At the optB86b-vdW level, MnAt2 (space group C2/m) shows a magnetic moment per atom of 0.00 μB/atom.
According to DFT (r2SCAN), intermetallic CrAu5 (space group Cmmm) (-3.6% uniaxial deformation along [010], cell otherwise fixed) has a magnetic moment per atom of 0.73 μB/atom.
At the DFT (PBEsol) level, CuMnO2 (space group P-1) (-1% uniaxial strain along [100]) shows a magnetic moment per atom of 0.00 μB/atom.
According to DFT-LDA, TiPt3SiGe (space group P-6m2) (remark: doubtful: the smearing may have much effect on the result) has a magnetic moment per atom of 0.00 μB/atom.
At the DFT-LDA level, AgMnAuAsTe4 (space group I-4) shows a magnetic moment per atom of 0.50 μB/atom.
At the HSEsol level, intermetallic Ru3Co2 (space group I4/mmm) shows a magnetic moment per atom of 1.17 μB/atom.
According to SCAN+rVV10, C14H24N2NiO15P4 (space group C2/c) has a magnetic moment per atom of 0.03 μB/atom.
At the DFT (r2SCAN) level, Pd2Ni (space group I4/mmm) (spins alternating (110) planes) shows a magnetic moment per atom of 0.00 μB/atom.